Task: estimate the r²SCAN result for thallium(I) orthoborate [P63/m].
Answer: average Bader volume per Tl atom 30.0 Å^3, average Bader volume per B atom 1.8 Å^3 and average Bader volume per O atom 15.0 Å^3

Task: estimate the r²SCAN+rVV10 result for Bi3In2Mg2 [P-1].
Answer: average Bader volume per Mg atom 8.2 Å^3, average Bader volume per In atom 29.0 Å^3 and average Bader volume per Bi atom 43.1 Å^3

Task: estimate the r²SCAN result for Al7Rh2Zn2 [C2/m].
Answer: average Bader volume per Rh atom 30.3 Å^3, average Bader volume per Zn atom 16.9 Å^3 and average Bader volume per Al atom 9.9 Å^3

Q: What does r²SCAN+rVV10 give for C12H18BrN4O3Re [P-1]?
A: The average Bader volume per N atom is 10.8 Å^3, the average Bader volume per H atom is 5.9 Å^3, the average Bader volume per Re atom is 13.7 Å^3, the average Bader volume per C atom is 9.3 Å^3, the average Bader volume per O atom is 19.2 Å^3 and the average Bader volume per Br atom is 42.1 Å^3.